Simulation summary

CuAuGe (space group P4/nmm) by r2SCAN → magnetic moment per atom 0.00 μB per atom
NdYFe2B2 (space group P4mm) by r2SCAN (remark: 4f moments left out; the magnetic order is undecided) → magnetic moment per atom 0.56 μB per atom
Cd3In2S6 (space group R3) by r2SCAN+rVV10 → magnetic moment per atom 0.00 μB per atom
CeYO3 (space group Pnma) by r2SCAN (remark: the magnetic order is undecided) → magnetic moment per atom 0.20 μB per atom
In3WO6 (space group C222_1) by r2SCAN → magnetic moment per atom 0.00 μB per atom
ZrTi2Ru (space group F-43m) by r2SCAN → magnetic moment per atom 0.69 μB per atom
SrCuAsF7 (space group P63mc) by r2SCAN → magnetic moment per atom 0.00 μB per atom
Ag2Mg2SiO5 (space group Cc) by r2SCAN → magnetic moment per atom 0.00 μB per atom
CsBC2O6 (space group I-42d) by r2SCAN → magnetic moment per atom 0.00 μB per atom
CoInIrS4 (space group P2/c) by r2SCAN+rVV10 → magnetic moment per atom 0.00 μB per atom
AlNO4 (space group C2) by r2SCAN+rVV10 → magnetic moment per atom 0.00 μB per atom
CoRh3O6 (space group I4_1/amd) by r2SCAN+U (remark: the magnetic order is undecided) → magnetic moment per atom 0.00 μB per atom
ZnMoN2 (space group P6_3/mmc) by r2SCAN → magnetic moment per atom 0.00 μB per atom
Mg2B5 (space group C2/m) by r2SCAN → magnetic moment per atom 0.00 μB per atom
Mn3CuPo4 (space group Pccm) by r2SCAN (remark: the magnetic order is undecided) → magnetic moment per atom 0.09 μB per atom
NbNi2As3 (space group P-6m2) by r2SCAN+rVV10 → magnetic moment per atom 0.00 μB per atom
Ti3NbO8 (space group P2/m) by r2SCAN (remark: the magnetic order is undecided) → magnetic moment per atom 0.04 μB per atom
Y5ThCo3C6 (space group Imm2) by r2SCAN → magnetic moment per atom 0.00 μB per atom
CuMgCrTe3 (space group P6_3mc) by r2SCAN+rVV10 (remark: the magnetic order is undecided) → magnetic moment per atom 0.50 μB per atom
CdTeO2F2 (space group Cmcm) by r2SCAN → magnetic moment per atom 0.00 μB per atom
Ti5B6 (space group Cmmm) by r2SCAN → magnetic moment per atom 0.00 μB per atom
Mg2TaO4 (space group Cm) by r2SCAN → magnetic moment per atom 0.00 μB per atom
CaZn2O3 (space group Pmn2_1) by r2SCAN → magnetic moment per atom 0.00 μB per atom
Cu2Fe3CrO8 (space group P222_1) by r2SCAN → magnetic moment per atom 0.00 μB per atom
NiCo2SnO6 (space group C2/m) by r2SCAN+U+rVV10 → magnetic moment per atom 0.00 μB per atom
Ni3Ga2Sb4 (space group P2_1/c) by r2SCAN+rVV10 → magnetic moment per atom 0.00 μB per atom
CoVWN4 (space group P3m1) by r2SCAN → magnetic moment per atom 0.01 μB per atom
MnGe2 (space group Pmmm) by r2SCAN → magnetic moment per atom 0.00 μB per atom
SrCu2Sn2Bi4 (space group P2_1/m) by r2SCAN → magnetic moment per atom 0.00 μB per atom
PdTiO4 (space group I4_1md) by r2SCANh → magnetic moment per atom 0.00 μB per atom
Y2PtGeRu2O12 (space group P312) by r2SCAN+rVV10 → magnetic moment per atom 0.00 μB per atom
In3SbS4 (space group Pnma) by r2SCAN+rVV10 → magnetic moment per atom 0.00 μB per atom